Simulation summary

Crystal & Space group & Theory & Remark & Net magnetic moment [μB/atom] \\
\hline
CaGdCoO4 & I4mm & r2SCAN & - & 0.00 \\
LiNiFe2O4 & I-4m2 & r2SCAN & the magnetic order is undecided & 0.00 \\
(C$_4$H$_4$N$_2$)(CNBr)$_2$ & C2/m & r2SCAN+D4 & - & 0.00 \\
LiV$_3$O$_6$ & P2$_1$/c & r2SCAN & - & 0.40 \\
gallium oxyhydroxide & I4$_1$md & r2SCAN & - & 0.00 \\
PrFe$_2$B$_6$ & Pmma & PBE & 4f moments left out & 0.00 \\
Be$_4$As$_2$Te & I$\bar{4}$m2 & r2SCAN+rVV10 & - & 0.00 \\
RbCr2OS2 & Pmma & r2SCAN & - & 0.00 \\
strontium digermanide & P4$_2$/mmc & r2SCAN & - & 0.00 \\
Rb$_4$CaCl$_6$ & R$\bar{3}$c & r2SCAN+rVV10 & - & 0.00 \\
LiY$_2$TeBr$_5$ & P1 & rev-vdW-DF2 & - & 0.00 \\
lithium orthoplumbate & P$\bar{4}$3m & r2SCAN & - & 0.00 \\
TiNi$_3$ & R$\bar{3}$m & PBE & - & 0.00 \\
Cu$_2$IO$_6$ & C2/c & r2SCAN+rVV10 & - & 0.00 \\
o-silicon diphosphide & Pnma & r2SCAN & - & 0.00 \\
copper titanate & Cc & r2SCANh & - & 0.00 \\
Sc2O3 & Immm & PBE & - & 0.00 \\
HfPd$_3$ & Pm$\bar{3}$m & r2SCAN & - & 0.00 \\
Li$_6$SeS$_2$ & Immm & PBE & - & 0.00 \\
Rb$_2$LiInI$_6$ & I4 & r2SCAN+rVV10 & - & 0.00 \\
RbHgCl3 & P63/mmc & r2SCAN+rVV10 & - & 0.00 \\
Ba$_2$CuNbO$_6$ & R$\bar{3}$m & r2SCAN & - & 0.20 \\
Ba3LaSb3 & R3c & r2SCAN+rVV10 & - & 0.00 \\
silver sulfide & Cmcm & HSEsol & - & 0.00 \\